Computed values

Within HISS, the H–Mg complex (H$_{i}$–Mg$_{Si}$) in β-trisilicon tetranitride (spin magnetic moments of 1 and 0 μB in charge states 0 and -1, respectively, metastable in charge state -1) (remark: such values missed their lab check) is found to have a reorganisation energy λ for q = 0, starting at the q = -1 equilibrium geometry of 0.93 eV, a Huang-Rhys parameter for charge state 0, from the relaxed geometry of charge state -1 of 12, an effective harmonic phonon energy of the q = 0 potential energy curve in the 0/-1 configuration coordinate diagram of 72 meV, a reorganisation energy λ for q = -1, starting at the q = 0 equilibrium geometry of 1.04 eV, a Huang-Rhys parameter for charge state -1, from the relaxed geometry of charge state 0 of 12 and an effective harmonic phonon energy of the q = -1 potential energy curve in the 0/-1 configuration coordinate diagram of 81 meV.

The band of the symmetric N-H stretch of weakly hydrogen-bonded NH2 bonded to Ga (2 modes per cell) at the reacting site before the step N-H* + SiMe3(NMe2) → N-SiMe3* + HNMe2 on GaN(10-10), with one NH2 on each top Ga and one H on each top N (1.0 nm² cell) was studied in r2SCAN+rVV10, where its ω$_{harm}$ (lowest mode of the band) equals 3394 cm-1 and its harmonic wave number of the uppermost mode in the band equals 3402 cm-1.

Si–Si bond rupture on H₂O attack in aqueous medium (silicon represented by the cluster Si(OH)$_{3}$–SiH$_{2}$F) (3 additional explicit water molecules, pure water, associative mechanism) was studied in PBE0-D3(BJ)/SMD//B3LYP-D4 (remark: this method missed its lab check), where its overall free-energy barrier ΔG‡ (25 °C, largest climb from the reactants or any earlier minimum) equals 96.7 kJ/mol and its lg(k/s⁻¹) per bond from Eyring theory in pure H2O at 25 °C equals -4.1.

Within DD-PBE0 on HSE06 geometries, the Hf–C complex (HfZr–CO) in monoclinic zirconium(IV) oxide (charge -1, spin 1/2, on the O site with 4 Zr at a mean 2.21 Å, about C1 symmetry, nucleus: C with 3 Zr at 2.17 to 2.27 Å and 1 Hf at 2.23 Å, part of the defect and with the most spin) (remark: this charge is never the stable one) is found to have an isotropic ¹³C hyperfine coupling constant of 21.8 MHz, a dipolar ¹³C hyperfine coupling constant T (A∥ = a$_{iso}$ + 2T) of 58.0 MHz and a spin density integrated over the atom's Voronoi cell of 0.689 electrons.